Calculated properties

6-atom Ag nucleus on a Rh(111) substrate, lowest-energy 2D structure, lying flat
functional: PBEsol
shortest Ag-Ag distance within the cluster: 2.78 Å
shortest distance to a surface Rh atom: 2.68 Å
net Bader charge on the cluster: 0.24 e
net Hirshfeld spin moment on the cluster: 0.0 μB
adhesion energy against the free cluster frozen in this shape (positive if bound): 8.77 eV